Simulation summary

TASK predicts that a Si vacancy (V_Si) near the interface of a coherent Si0.5Ge0.5 film on Si(001) (3.4 Å from interface 1 on the Si side) (remark: one site in one model; shallow levels aren't counted; the defect moves or rebonds away from this site) has a stable charge with the Fermi level at the VBM of Si0.5Ge0.5 of 0.00 e and a stable charge with the Fermi level at the CBM of Si0.5Ge0.5 of -2 e.
HISS predicts that H added to a regular Si-Si bond near the interface of SiO2 on unstrained Si0.5Ge0.5(001) (0.7 angstroms inside the Si0.5Ge0.5 from interface 2) (remark: one site in one model; shallow levels aren't counted; the passivant doesn't stay bonded at the defect) has a stable charge with the Fermi level at the VBM of Si0.5Ge0.5 of 1 e and a stable charge with the Fermi level at the CBM of Si0.5Ge0.5 of -1 e.